Formula	System	Functional	Remark	Initial-state chemical shift of the Ga 1s binding energy from its mean in the defect-free film [eV]	Initial-state Ga 1s core-level binding energy shift relative to the same atom in the defect-free structure [eV]
low-density non-crystalline InGaZnO4 (mass density 5.24 g/cm³)	Ga atom (bonded to 4 O; 1.98 Å from the defect) at an O vacancy holding one H (charge +1; as H on metal; the missing O was bonded to 1 In, 2 Ga and 1 Zn; nearest metals Ga at 2.0 Å, Ga at 2.0 Å, Zn at 2.1 Å, In at 2.4 Å and Zn at 3.7 Å)	r²SCAN	not checked against measurements; a learned potential made the glass; the structure isn't a minimum in HSE06; without the cell's charged background, about 0.2 eV higher per unit of positive charge; with the core hole its sign may differ	0.13	0.04